First-principles data

With HSE06, we obtain for model 2 of the a-SiO2/a-InGaZnO4 interface with a nearby O vacancy and added N (1.2 Å into the amorphous InGaZnO4 from interface 1) (remark: one site in one model; the glass itself may hold the carrier; the defect moves or rebonds away from this site; an unsure charge correction; its depth differs with its charge; this method missed its lab check) an E(+4/+1) − EV, with EV of amorphous InGaZnO4 of 1.90 eV and an E(+4/0) − EV, with EV of amorphous InGaZnO4 of 1.94 eV.
With HISS, we obtain for defect complex of an oxygen vacancy and an added hydrogen atom near the a-HfO2/a-InGaZnO4 heterointerface (6.3 Å into the amorphous InGaZnO4 from interface 1) (remark: one site in one model; a metastable level in HSE06; the glass itself may hold the carrier; the passivant doesn't stay bonded at the defect; includes a wider rearrangement of the stack; its depth differs with its charge; the same calculation in HSE06 missed its lab check) an E(+3/+2) − EV, with EV of amorphous InGaZnO4 of 3.50 eV.
Calculations on interstitial oxygen near the interface between amorphous Al2O3 and the underlying amorphous InGaZnO4 (5.0 Å into the amorphous Al2O3 from interface 2, bonded to 1 O at charge +2, bonded to 3 Al at charge -2) with r2SCAN (remark: one site in one model; one charge is only metastable; the glass itself may hold the carrier; its depth differs with its charge; the same calculation in HSE06 missed its lab check) yield an E(+1/0) − EV, with EV of amorphous InGaZnO4 of -0.05 eV.